formula, space group, case, measured, theory, remark, result
C12H16CdN2O8, C2/m, -, -, HSE06+D3(BJ), -, computed minimum vertical band gap 5.000 eV
SrCaCoMoO₆, #84, -, -, SevenNet-l3i5 (machine-learned potential), -, max. Γ phonon freq. (computed cell) 774.8 cm^-1; energy relative to the I4̄ ordering 5.457 meV/atom
Sr₂AgPd₃Al₄, #115, -, -, LDA, -, electronic DOS in a window of about ±0.2 eV centered on the Fermi energy 0.573 states/eV per atom
alpha-As2Te3, C2/m, -0.8% biaxial strain in the (100) plane, unstrained As2Te3 (C2/m): band gap 1.0 eV (298 K), HSE06+D3, -, computed E_gap 0.77 eV
HgZn₃Se₂Te₂, #25, -, -, PET-OMat-S+D3(BJ) (machine-learned potential), -, lowest optical phonon frequency at Γ (imaginary shown as negative) 21.14 cm^-1
Zr₃C₂N, #71, -, -, PBEsol, -, volume per atom 12.4 A^3/atom
Hf2Ti2Cr3N7, R3m, -, -, PBEsol, -, ΔEf -1.35 eV atom⁻¹
InGaSe₂, #123, -, -, PET-OMat-S (machine-learned potential), -, C44 23.04 GPa; Hill-averaged Poisson ratio 0.356; polycrystalline longitudinal sound velocity 3.571 km/s; transverse wave speed cT in a polycrystalline solid 1.690 km/s; elastic Debye temperature θD 196.5 K
Al2W5, R-3m, -, -, PBEsol, -, C33 458.6 GPa; C44 45.73 GPa; Hill-averaged Poisson ratio 0.346; polycrystalline longitudinal sound velocity 4.682 km/s; transverse wave speed cT in a polycrystalline solid 2.273 km/s; elastic Debye temperature θD 305.7 K
Be2Cd3S4Te, R3m, -, -, PBEsol, -, computed minimum vertical band gap 0.925 eV
MnZnCd₂In₃, #12, -, -, HSE06, -, computed E_gap 0.00 eV
TaMoCo4Al2, P4/mmm, +1.5% biaxial strain in the (001) plane, -, PBEsol, -, volume per atom 12.7 A^3/atom
TiCoIrAl, #93, lattice parameters set to TiCoNiAl values, -, r2SCAN, -, magnetization M 0.24 μ_B/atom
Au₄AlGa₃O₈, #1, -, -, r2SCAN, -, density 8.214 g cm⁻³; ⟨dNN⟩ 1.898 Å; lattice parameter along the a axis 5.602 Å; length of lattice vector b 5.711 Å; cell length c 7.279 Å; average Au-site bond length (first coordination sphere) 2.345 Å
CsKGa₂Pb₂, #99, -, -, PET-MAD-S 1.6 (machine-learned potential), doubtful: it relaxed to a cell whose proportions differ from the given one's by over 8%, volume per atom 34.9 A^3/atom
TaTi₂SiC₄, #156, -, -, PBEsol, -, electronic DOS in a window of about ±0.2 eV centered on the Fermi energy 0.349 states/eV per atom